CdSb2 (space group P43212) by PBEsol → m_e* 0.09 m₀
ordered GeS0.5Te1.5 (space group Cm) by LDA → D(E) averaged from about 0.4 eV below to about 0.4 eV above E_F 0.474 states/eV per atom
Sr2Ca2Mg2P2BiSb (space group Cm) by PBEsol → polycrystalline P-wave velocity 4.262 km/s, polycrystalline shear wave velocity 2.485 km/s, θ_D from elastic constants 269.8 K
Al2Ge2O7 (space group C2/m) by r2SCAN+D3(BJ) → m_e* 0.36 m₀